Simulation summary

monoclinic InSe (#12) / HSE06@PBE / calculated band gap: 1.1 eV; vs lab value: InSe (phase not stated): band gap 1.26 eV (bulk)
O5Sb2 (#14), at 5 GPa / GGA-PBEsol / calculated band gap: 0.6 eV; vs lab value: O5Sb2 (phase not stated): band gap 3.0 eV (anodic passive film on the metal)
O4RhTa (#109) / HSE06@PBE / calculated band gap: 2.7 eV
AlGeO8SiTa (#119) / GLLB-SC / calculated band gap: 6.4 eV